At the rev-vdW-DF2 level, adsorbed NO on Ru(0001) bearing 0.6 preadsorbed 4-isopropyltoluene (p-cymene) molecules per nm² (1.59 nm² cell, cymene: p-cymene) shows a d(N_ads–Ru_surf), shortest of 2.03 Å and a N–O bond length in the adsorbate of 1.24 Å.